First-principles data

r2SCAN gives TlAlF4 [C2/c] a F a-axis RMS displacement at 298 K of 0.121 Å, a root-mean-square displacement of fluorine atoms along b at 298 K of 0.113 Å and a F c-axis RMS displacement at 298 K of 0.118 Å.

r2SCAN gives BaTaSbO6 [P-31c] a Ba c-axis RMS displacement at 298 K of 0.083 Å, a Ba RMS displacement ⊥ c at 298 K of 0.113 Å, a Ta c-axis RMS displacement at 298 K of 0.103 Å, a Ta RMS displacement ⊥ c at 298 K of 0.071 Å, a Sb c-axis RMS displacement at 298 K of 0.086 Å and a Sb RMS displacement ⊥ c at 298 K of 0.071 Å.

r2SCAN+rVV10 gives CdZnSe2 [P-4m2] a Cd c-axis RMS displacement at 298 K of 0.131 Å, a Cd RMS displacement ⊥ c at 298 K of 0.137 Å, a Zn c-axis RMS displacement at 298 K of 0.128 Å, a Zn RMS displacement ⊥ c at 298 K of 0.126 Å, a Se c-axis RMS displacement at 298 K of 0.114 Å and a Se RMS displacement ⊥ c at 298 K of 0.114 Å.

r2SCAN predicts that tetragonal Ba2YCu3O6 [P4/mmm] has a Ba c-axis RMS displacement at 298 K of 0.090 Å, a Ba RMS displacement ⊥ c at 298 K of 0.085 Å, an Y c-axis RMS displacement at 298 K of 0.081 Å, an Y RMS displacement ⊥ c at 298 K of 0.067 Å, a Cu c-axis RMS displacement at 298 K of 0.102 Å and a Cu RMS displacement ⊥ c at 298 K of 0.077 Å.

r2SCAN gives Na5Ho4Si4O16F [I-4] an O c-axis RMS displacement at 298 K of 0.089 Å, an O RMS displacement ⊥ c at 298 K of 0.087 Å, a F c-axis RMS displacement at 298 K of 0.113 Å and a F RMS displacement ⊥ c at 298 K of 0.092 Å.

r2SCAN+U gives Ca2NbMoO6 [P2_1/c] a Ca a-axis RMS displacement at 298 K of 0.083 Å, a root-mean-square displacement of calcium atoms along b at 298 K of 0.079 Å, a Ca c-axis RMS displacement at 298 K of 0.086 Å, a Nb a-axis RMS displacement at 298 K of 0.056 Å, a root-mean-square displacement of niobium atoms along b at 298 K of 0.055 Å and a Nb c-axis RMS displacement at 298 K of 0.055 Å.

r2SCAN gives sodium hydrogen sulfide [P2_1/m] a S a-axis RMS displacement at 298 K of 0.145 Å, a root-mean-square displacement of sulfur atoms along b at 298 K of 0.155 Å and a S c-axis RMS displacement at 298 K of 0.149 Å.

r2SCAN predicts that K2SO4 [Pnma] has a K a-axis RMS displacement at 298 K of 0.125 Å, a root-mean-square displacement of potassium atoms along b at 298 K of 0.139 Å, a K c-axis RMS displacement at 298 K of 0.134 Å, a S a-axis RMS displacement at 298 K of 0.102 Å, a root-mean-square displacement of sulfur atoms along b at 298 K of 0.106 Å and a S c-axis RMS displacement at 298 K of 0.102 Å.

r2SCAN predicts that Sm2ReO5 [P4/n] has a Sm c-axis RMS displacement at 298 K of 0.067 Å, a Sm RMS displacement ⊥ c at 298 K of 0.066 Å, a Re c-axis RMS displacement at 298 K of 0.054 Å, a Re RMS displacement ⊥ c at 298 K of 0.060 Å, an O c-axis RMS displacement at 298 K of 0.087 Å and an O RMS displacement ⊥ c at 298 K of 0.077 Å.

r2SCAN predicts that LiAlSe2 [Pna21] has a Se a-axis RMS displacement at 298 K of 0.115 Å, a root-mean-square displacement of selenium atoms along b at 298 K of 0.110 Å and a Se c-axis RMS displacement at 298 K of 0.111 Å.

r2SCAN+rVV10 predicts that Nb2PS10 [P2_12_12] has a S a-axis RMS displacement at 298 K of 0.113 Å, a root-mean-square displacement of sulfur atoms along b at 298 K of 0.135 Å and a S c-axis RMS displacement at 298 K of 0.145 Å.

r2SCAN+rVV10 gives KAl2(PO4)2(OH)·4H2O [Pba2] a K a-axis RMS displacement at 298 K of 0.096 Å, a root-mean-square displacement of potassium atoms along b at 298 K of 0.138 Å, a K c-axis RMS displacement at 298 K of 0.145 Å, an Al a-axis RMS displacement at 298 K of 0.070 Å, a root-mean-square displacement of aluminum atoms along b at 298 K of 0.072 Å and an Al c-axis RMS displacement at 298 K of 0.080 Å.

r2SCAN predicts that LaRhTeO6 [P-31c] has a La c-axis RMS displacement at 298 K of 0.066 Å, a La RMS displacement ⊥ c at 298 K of 0.081 Å, a Rh c-axis RMS displacement at 298 K of 0.070 Å, a Rh RMS displacement ⊥ c at 298 K of 0.057 Å, a Te c-axis RMS displacement at 298 K of 0.068 Å and a Te RMS displacement ⊥ c at 298 K of 0.057 Å.

r2SCAN gives BaMg2Hf2O7 [I4/mmm] a Ba c-axis RMS displacement at 298 K of 0.105 Å, a Ba RMS displacement ⊥ c at 298 K of 0.077 Å, a Mg c-axis RMS displacement at 298 K of 0.090 Å, a Mg RMS displacement ⊥ c at 298 K of 0.065 Å, a Hf c-axis RMS displacement at 298 K of 0.052 Å and a Hf RMS displacement ⊥ c at 298 K of 0.055 Å.

r2SCAN predicts that high-temperature Ba3Y(BO3)3 has an O c-axis RMS displacement at 298 K of 0.095 Å and an O RMS displacement ⊥ c at 298 K of 0.105 Å.

r2SCAN+rVV10 predicts that AgIn3P2Te2 [P-4m2] has an Ag c-axis RMS displacement at 298 K of 0.184 Å, an Ag RMS displacement ⊥ c at 298 K of 0.209 Å, an In c-axis RMS displacement at 298 K of 0.118 Å, an In RMS displacement ⊥ c at 298 K of 0.113 Å, a P c-axis RMS displacement at 298 K of 0.110 Å and a P RMS displacement ⊥ c at 298 K of 0.101 Å.

r2SCAN+U predicts that FeScTeO6 [P4_2nm] has a Fe c-axis RMS displacement at 298 K of 0.056 Å, a Fe RMS displacement ⊥ c at 298 K of 0.068 Å, a Sc c-axis RMS displacement at 298 K of 0.057 Å, a Sc RMS displacement ⊥ c at 298 K of 0.068 Å, a Te c-axis RMS displacement at 298 K of 0.047 Å and a Te RMS displacement ⊥ c at 298 K of 0.051 Å.

r2SCAN+rVV10 predicts that PbS [P63mc] has a Pb c-axis RMS displacement at 298 K of 0.124 Å, a Pb RMS displacement ⊥ c at 298 K of 0.128 Å, a S c-axis RMS displacement at 298 K of 0.133 Å and a S RMS displacement ⊥ c at 298 K of 0.123 Å.

r2SCAN predicts that MnFe6Ge6 [P6/mmm] has a Mn c-axis RMS displacement at 298 K of 0.141 Å, a Mn RMS displacement ⊥ c at 298 K of 0.133 Å, a Fe c-axis RMS displacement at 298 K of 0.067 Å, a Fe RMS displacement ⊥ c at 298 K of 0.067 Å, a Ge c-axis RMS displacement at 298 K of 0.070 Å and a Ge RMS displacement ⊥ c at 298 K of 0.080 Å.

r2SCAN predicts that double perovskite LiLa2OsO6 has an Os a-axis RMS displacement at 298 K of 0.060 Å, a root-mean-square displacement of osmium atoms along b at 298 K of 0.064 Å, an Os c-axis RMS displacement at 298 K of 0.059 Å, an O a-axis RMS displacement at 298 K of 0.087 Å, a root-mean-square displacement of oxygen atoms along b at 298 K of 0.091 Å and an O c-axis RMS displacement at 298 K of 0.087 Å.

r2SCAN gives rubidium metatitanate [Cmce] a Rb a-axis RMS displacement at 298 K of 0.139 Å, a root-mean-square displacement of rubidium atoms along b at 298 K of 0.135 Å, a Rb c-axis RMS displacement at 298 K of 0.133 Å, a Ti a-axis RMS displacement at 298 K of 0.088 Å, a root-mean-square displacement of titanium atoms along b at 298 K of 0.106 Å and a Ti c-axis RMS displacement at 298 K of 0.094 Å.

r2SCAN gives Rb2BiMoO4(PO4) [Ibca] an O a-axis RMS displacement at 298 K of 0.138 Å, a root-mean-square displacement of oxygen atoms along b at 298 K of 0.135 Å and an O c-axis RMS displacement at 298 K of 0.141 Å.

r2SCAN predicts that RhF3 [R-3c] has a Rh c-axis RMS displacement at 298 K of 0.062 Å, a Rh RMS displacement ⊥ c at 298 K of 0.066 Å, a F c-axis RMS displacement at 298 K of 0.100 Å and a F RMS displacement ⊥ c at 298 K of 0.090 Å.

r2SCAN+rVV10 predicts that potassium tetrabromoaluminate [Pnna] has a K a-axis RMS displacement at 298 K of 0.170 Å, a root-mean-square displacement of potassium atoms along b at 298 K of 0.198 Å, a K c-axis RMS displacement at 298 K of 0.198 Å, an Al a-axis RMS displacement at 298 K of 0.144 Å, a root-mean-square displacement of aluminum atoms along b at 298 K of 0.175 Å and an Al c-axis RMS displacement at 298 K of 0.160 Å.